Computed values

We ran r2SCAN with hybrid band edges on the amorphous Al0.9Si0.1N1.03/InAlAs2 heterojunction (remark: a learned potential made the glass; this method failed its lab check) and found that its electron barrier is 1.183 eV. We ran r2SCAN with HSE06 band edges on indium bismuthide on top of β-Ga2O3 (001) (remark: this method failed its lab check) and found that its electron barrier is 1.32 eV and its hole barrier is 2.86 eV. We ran r2SCAN+rVV10 with HSE06 band edges on P-6m2 WC(10-10) on Fm-3m PbSe(100) (remark: this method failed a lab check: a barrier's change between two metals on one substrate) and found that its electron barrier is 0.02 eV and its hole barrier is 0.13 eV. We ran r2SCAN+rVV10 with HSE06 band edges on the 1L bismuth telluride/rhodium ditelluride interface (remark: this method failed a lab check: a barrier's change between two contacts, against spectra) and found that its electron barrier is -0.374 eV and its hole barrier is 0.812 eV.